Computed values

The O atom (of those within 4 Å) whose 1s level changes most at an O vacancy (charge 0) in amorphous In-Ga-Zn oxide (In:Ga:Zn = 1:2:1) was studied in LAK ΔSCF on r2SCAN geometries (remark: not checked against measurements; a learned potential made the glass; some sites include a lasting rearrangement of the glass), where its mean core-level binding-energy shift ΔE$_B$ of O 1s (4 sites bonded to 1 In and 2 Ga, zero at the O average of the defect-free film) equals 0.16 eV, its mean shift in O 1s core-electron binding energy (ΔCEBE) across the 9 sites whose first coordination shell is 1 In, 1 Ga and 1 Zn, measured from the O average in the defect-free film equals -0.32 eV and its mean shift in O 1s core-electron binding energy (ΔCEBE) across the 3 sites whose first coordination shell is 1 In, 1 Ga and 2 Zn, measured from the O average in the defect-free film equals -0.18 eV.

Within HSE06 ΔSCF on r2SCAN geometries, the Zr$_\text{Al}$–Be$_\text{Al}$ complex in aluminum nitride (charge 0, atom: N with 1 Be at 1.84 Å, 2 Al at 1.87 Å and 1 Zr at 2.01 Å, 1.8 Å from the defect) (remark: such values missed their lab check) is found to have a N 1s binding energy shift with respect to the pristine bulk of -0.39 eV.

Within PW6B95-D3(BJ)//ωB97X-D3(BJ), the homogeneous gas reaction InF$_3$ + GeH$_3$ → InF$_2$ + GeH$_3$F (abstraction route) is found to have a ΔH of reaction at 298 K of -114.3 kJ mol⁻¹.

The reaction Ti* + 4 F* + 4 HI(g) → Ti vacancy + TiI4(g) + 4 HF(g) at a top Ti atom (originally bonded to 4 O and 2 F) on anatase TiO$_2$(101) covered with 10.3 F per nm² (1.16 nm² cell) was studied in rev-vdW-DF2//r2SCAN+rVV10 (remark: r2SCAN+rVV10 missed its lab check on which materials etch), where its overall reaction energy per atom removed equals 4.07 eV.

Within r2SCAN, an Au$_\text{Nb}$ center in niobium mononitride (P-6m2, #187) is found to have a Bader charge on Au of -0.05 e, a μ(Au) of 0 μB, a relaxation volume of 3.2 Å³, a closest Au-N contact of 2.43 Å and a closest Au-Nb contact of 2.81 Å.

The band of the torsion of SeH bonded to Hf (one mode per cell) at the reacting site after the step O-HfCl3* + H2Se → O-HfCl2(SeH)* + HCl (earlier: HfCl4 binds at O-H and loses Cl as HCl) on α-cristobalite SiO2(101) with 4.9 single silanols per nm² (1.6 nm² cell) was studied in HSE06-D3(BJ) (remark: such values missed their lab check in r2SCAN+rVV10; the product may have lower forms; less sure, as it couples to atoms that were held), where its harmonic vibrational frequency equals 305 cm-1.

the second intermediate in the aqueous cleavage of the Si-C bond of SiF3-CH2NH2 (a cluster model of a low-k film, as made or after a plasma) by water (3 further explicit waters, in pure water, associative path; at this point: adduct) was studied in ωB97M-V/SMD//B3LYP-D4, where its Si-C Wiberg bond order (bond to the leaving group) equals 0.66, its IAO atomic charge at the Si centre equals 1.87 e and its leaving-carbon IAO charge equals -0.57 e.

The Cr$_\text{i}$–Ga$_\text{Si}$ complex in silicon (net spin 4 μB at charge +1 and 5 μB at charge 0) was studied in r2SCAN (remark: such barriers missed their lab check, and real ones can be far lower), where its Marcus activation energy for electron capture by the defect in charge state +1 equals 1.78 eV and its Marcus barrier for valence-band hole capture by the 0 charge state equals 0.02 eV.

the surface reaction cyclo[CH(SiH$_3$)CHCHCHCH]* → cyclo[CH(SiH$_2$)CHCHCHCH]* + H* over the Si-terminated (110) plane of Mo$_5$Si$_3$ was studied in r2SCAN+rVV10//rev-vdW-DF2 (remark: the same calculation in rev-vdW-DF2 missed its lab check; it probably has a faster way to split; no saddle was found on the path), where its energy of the highest point on the proposed path relative to the adsorbed reactant equals 0.20 eV and its E$_{max}$ of the proposed path vs. gas-phase reactant equals -1.75 eV.

Interstitial As in GaAl3P4 (P-43m) (an ordered alloy) was studied in HSE06 (remark: the guest may have taken a host atom's site), where its shortest As–P bond length, q = +4 equals 2.36 Å.

Within r2SCAN+rVV10, an isolated Bi atom adsorbed at the B-type ledge of Ru(0001) (triangular microfacet geometry) (remark: the slab's magnetism may be an artefact) is found to have an energy at the lower step edge relative to the terrace of -0.554 eV.

Within r2SCAN, gallium-vacancy-assisted migration of gallium-site zinc in gallium(III) arsenide (path: the lowest for long-range travel, charge -4) (remark: the pair may not be bound; a rival form or path lies close; this method missed its lab check) is found to have a lowest eigenvalue of the saddle-point elastic dipole tensor relative to the orientation-averaged ground state (positive for lattice expansion) of -4.2 eV, a middle eigenvalue of ΔP = P$_{saddle}$ − ⟨P$_{ground}$ state⟩, with ⟨ ⟩ the average over orientations (positive for lattice expansion) of -0.1 eV and a maximum eigenvalue of the elastic dipole difference P$_{saddle}$ − ⟨P$_{gs}$⟩, with ⟨ ⟩ the average over orientations (positive = expansive) of 4.8 eV.